First-principles data

r2SCAN predicts that orthorhombic Sc5Zr (space group Amm2, no. 38) has a C11 of 110 GPa, a C12 of 32.2 GPa, a C13 of 32.7 GPa, a C22 of 117 GPa, a C23 of 42.5 GPa and a C33 of 114 GPa.